Computed values

compound; symmetry; case; method; theoretical bandgap energy [eV]
Ti0.875Ir0.125O2; Pbca; random alloy; DFT-HSE06; 1.44